First-principles data

Crystal; Case; Functional; Remark; Result
alpha-cristobalite SiO₂ (101) surface bearing 4.9 F per square nanometre; ligand transfer F* + SiHCl(CH3)2 → Cl* + SiHF(CH3)2, which hands Cl to a top Si atom (originally bonded to 3 O and 1 F), surface area of 1.63 nm² per cell; rev-vdW-DF2//r²SCAN+rVV10; not checked against measurements; "adsorption energy before reaction (negative if bound) -0.35 eV; reaction energy (from the separated reactants to the separated products) 0.12 eV; reaction energy (from the separated reactants to the adsorbed products, before desorption) -0.11 eV; desorption energy of the gaseous product 0.23 eV"
β-Si₃N₄(0001) (NH₂: 6.0/nm², NH: 6.0/nm²); "reaction N-SiH2I* + H → N-SiHI* + H2 (hydrogen abstraction by a radical; following N-H* + SiH2I2 → N-SiH2I* + HI; the grafted Si is bonded to one NH of the surface), in-plane supercell area of 1.50 nm²"; HSE06-D3(BJ)//r²SCAN+rVV10 with a ωB97M-V cluster correction; "not checked against measurements; no other adsorption site was searched"; adsorption energy before reaction (negative if bound) 0.05 eV
bare Ge(111)-(2×2) surface with adatoms; "reaction SiH3CH3(g) → SiH2CH3* + H* (dissociative adsorption; SiH2CH3 goes to the Ge rest atom and H to the Ge adatom) at an adatom and the nearest rest atom (bare Ge and bare Ge), A = 1.66 nm² per surface cell"; rev-vdW-DF2//r²SCAN+rVV10; not checked against measurements; "adsorption energy before reaction (negative if bound) -0.26 eV; reaction energy (from the separated reactants to the product) -0.63 eV"
silicon (001)-2x1 passivated with chlorine except at the sites involved; reaction SiH3CH3(g) → SiH3* + CH3* (dissociative adsorption) at the two atoms of one dimer (bare Si and bare Si), in-plane supercell area of 2.36 nm²; HSE06-D3(BJ)//r²SCAN+rVV10; not checked against measurements; "adsorption energy before reaction (negative if bound) -0.85 eV; reaction energy (from the separated reactants to the product) -2.66 eV"
Cl-passivated Si(001)-(2×1); "reaction PH3(g) + Cl* → PH2* + HCl(g) (exchange with a surface group; the two bonds swap partners) at a surface Ge atom next to Ge, A = 2.36 nm² per surface cell"; RPBE//r²SCAN+rVV10; not checked against measurements; "adsorption energy before reaction (negative if bound) 0.06 eV; reaction energy (from the separated reactants to the separated products) 0.27 eV; reaction energy (from the separated reactants to the adsorbed products, before desorption) 1.34 eV"
bare (001) surface of monoclinic HfO₂; "etch step *HfF + HF(g) → *HfF-F + H (on 1 O) (HF splitting its H-F bond; once the site has reacted with 1 HF), surface area of 1.06 nm² per cell"; RPBE//r²SCAN+rVV10; "not checked against measurements; the surface is metastable, as it has a lower form"; "adsorption energy before reaction (negative if bound) -0.18 eV; reaction energy (from the separated reactants to the product) -1.70 eV"